First-principles data

DFT-PBEsol run on trigonal NbFe8Al3 (P3m1), Nb_Al (q = 0) (next to 3 Al, 12 Fe and 1 Nb), calculated in a cell of 36 atoms finished: density of electronic states g(E) within roughly 0.4 eV on either side of the Fermi level = 1.015 states/eV per atom, spin polarization near EF = -0.07 %, net magnetic moment of the simulation cell (spin only) = 29.08 μ_B, maximum spin magnetic moment on a single atom = 1.634 μ_B
hybrid DFT (HSE06) run on Nb4IrPd3Si4 (Pm), Ge substituting for Si (site 4 of 4), 1 in 8 finished: density of electronic states g(E) within roughly 0.4 eV on either side of the Fermi level = 0.380 states/eV per atom
PBEsol+D3(BJ) run on PdAl (P213), Mg substituting for Pd, 25% Mg finished: density of electronic states g(E) within roughly 0.4 eV on either side of the Fermi level = 0.253 states/eV per atom
TASK run on monoclinic Sr2LiAg3Al2Se8 (P2) finished: density of electronic states g(E) within roughly 0.4 eV on either side of the Fermi level = 0.273 states/eV per atom
hybrid DFT (HSE06) run on tetragonal Ba2Ga3Sn5 (P-4m2), Va_Ba (q = 0), calculated in a cell of 30 atoms finished: density of electronic states g(E) within roughly 0.4 eV on either side of the Fermi level = 0.351 states/eV per atom
HSE12 run on monoclinic Ag4CuIn (Cm), H_i (q = 0), calculated in a cell of 36 atoms finished: density of electronic states g(E) within roughly 0.4 eV on either side of the Fermi level = 0.202 states/eV per atom
DFT (r2SCAN) run on rock salt ZrN (Fm-3m), Fe_Zr, 1 of 16 replaced finished: density of electronic states g(E) within roughly 0.4 eV on either side of the Fermi level = 0.334 states/eV per atom, spin polarization near EF = -4.27 %, net magnetic moment of the simulation cell (spin only) = 3.644 μ_B, maximum spin magnetic moment on a single atom = 3.369 μ_B
HSEsol run on tetragonal MgY2AlN (P4/mmm) finished: density of electronic states g(E) within roughly 0.4 eV on either side of the Fermi level = 0.135 states/eV per atom
DFT (r2SCAN) run on cubic Hf2MoPt (Fm-3m), Zr_Hf, 6.25% Zr doping finished: density of electronic states g(E) within roughly 0.4 eV on either side of the Fermi level = 0.375 states/eV per atom
DFT (r2SCAN) run on cubic Y6Pt13Ga4 (Im-3m), Ag_Pt (6-fold site), 1 of 26 replaced finished: density of electronic states g(E) within roughly 0.4 eV on either side of the Fermi level = 0.391 states/eV per atom
DFT (r2SCAN) run on hexagonal ordered RhZn2Ge0.5Si0.5 (P-6m2), Ge_i (q = 0), calculated in a cell of 32 atoms (remark: doubtful: the average over energy may be far from the value at the Fermi level itself, and can even change the other way) finished: density of electronic states g(E) within roughly 0.4 eV on either side of the Fermi level = 0.228 states/eV per atom
r²SCAN+SOC run on Ca2GaBi4 (I4/mmm) (remark: doubtful) finished: density of electronic states g(E) within roughly 0.4 eV on either side of the Fermi level = 0.402 states/eV per atom
r²SCAN+SOC run on tetragonal ZrTiGe (I4/mmm), Hf_Ti, 1 of 10 replaced finished: density of electronic states g(E) within roughly 0.4 eV on either side of the Fermi level = 0.905 states/eV per atom
TM run on monoclinic Hf3Ta4C7 (C2/m), Va_Ta (q = 0) (site 2 of 2), calculated in a cell of 42 atoms finished: density of electronic states g(E) within roughly 0.4 eV on either side of the Fermi level = 0.210 states/eV per atom
DFT-PBEsol run on orthorhombic ordered TaW0.25Mo0.75 (Pmmm), Va_Ta (q = 0) (next to 4 Mo and 4 W), calculated in a cell of 32 atoms finished: density of electronic states g(E) within roughly 0.4 eV on either side of the Fermi level = 0.799 states/eV per atom
DFT (r2SCAN) run on trigonal ordered NbMoS3.5Se0.5 (P3m1) finished: density of electronic states g(E) within roughly 0.4 eV on either side of the Fermi level = 0.353 states/eV per atom
DFT (r2SCAN) run on cubic HfTaRu2 (Fm-3m) finished: density of electronic states g(E) within roughly 0.4 eV on either side of the Fermi level = 0.888 states/eV per atom
DFT (r2SCAN) run on hexagonal SrLaPt2P2 (P63/mmc), La_Pt (q = 0), calculated in a cell of 48 atoms finished: density of electronic states g(E) within roughly 0.4 eV on either side of the Fermi level = 0.322 states/eV per atom
DFT-PBEsol run on orthorhombic Ca5Ga3 (Fmmm) (remark: doubtful: the average over energy may be far from the value at the Fermi level itself, and can even change the other way) finished: density of electronic states g(E) within roughly 0.4 eV on either side of the Fermi level = 0.867 states/eV per atom
AM05 run on orthorhombic Ba2Pt5Au5 (Pmmm), Sr_Ba (next to 6 Au and 12 Pt), 1 of 4 replaced finished: density of electronic states g(E) within roughly 0.4 eV on either side of the Fermi level = 0.469 states/eV per atom
BEEF-vdW run on Pt3TeS2Se3 (Cm) finished: density of electronic states g(E) within roughly 0.4 eV on either side of the Fermi level = 0.233 states/eV per atom
hybrid DFT (HSE06) run on MgYZn (P31m) finished: density of electronic states g(E) within roughly 0.4 eV on either side of the Fermi level = 0.529 states/eV per atom
DFT-PBEsol run on V4GaC2 (Cmcm), Cd substituting for Ga, 1 in 6 finished: density of electronic states g(E) within roughly 0.4 eV on either side of the Fermi level = 0.642 states/eV per atom
DFT-PBEsol run on cubic NaPt3O4 (Pm-3n), Mn_Pt, 1 of 12 replaced finished: density of electronic states g(E) within roughly 0.4 eV on either side of the Fermi level = 0.213 states/eV per atom, spin polarization near EF = 15.74 %, net magnetic moment of the simulation cell (spin only) = 3.524 μ_B, maximum spin magnetic moment on a single atom = 2.990 μ_B
DFT-PBEsol run on NbGeAs (P4/nmm), neutral Ge interstitial, 24-atom cell finished: density of electronic states g(E) within roughly 0.4 eV on either side of the Fermi level = 0.380 states/eV per atom
optPBE-vdW run on Ti2VAu (P42/mmc), neutral V vacancy, 32-atom cell (remark: doubtful) finished: density of electronic states g(E) within roughly 0.4 eV on either side of the Fermi level = 1.086 states/eV per atom, spin polarization near EF = 0.10 %, net magnetic moment of the simulation cell (spin only) = 3.002 μ_B, maximum spin magnetic moment on a single atom = 1.535 μ_B
HSEsol run on YNi3Cu2 (P6/mmm) finished: density of electronic states g(E) within roughly 0.4 eV on either side of the Fermi level = 0.403 states/eV per atom
SCAN+rVV10 run on Ba2Nb5O9 (P4/mmm) finished: density of electronic states g(E) within roughly 0.4 eV on either side of the Fermi level = 0.172 states/eV per atom
SOGGA run on orthorhombic Ti3CrN4 (Pmmm), W_Ti (site 2 of 2), 1 of 12 replaced finished: density of electronic states g(E) within roughly 0.4 eV on either side of the Fermi level = 0.479 states/eV per atom, spin polarization near EF = 13.20 %, maximum spin magnetic moment on a single atom = 2.334 μ_B
DFT (r2SCAN) run on tetragonal Ti4MnRh3 (P4/mmm) finished: density of electronic states g(E) within roughly 0.4 eV on either side of the Fermi level = 0.774 states/eV per atom
MN15-L run on Heusler FeCo2Ge, Pt_Ge, 25% Pt doping finished: density of electronic states g(E) within roughly 0.4 eV on either side of the Fermi level = 0.466 states/eV per atom, spin polarization near EF = -34.66 %, net magnetic moment of the simulation cell (spin only) = 24.85 μ_B, maximum spin magnetic moment on a single atom = 3.181 μ_B
optB88-vdW run on orthorhombic FeAl6 (Cmcm), Ga_Al (site 2 of 3), 1 of 24 replaced finished: density of electronic states g(E) within roughly 0.4 eV on either side of the Fermi level = 0.345 states/eV per atom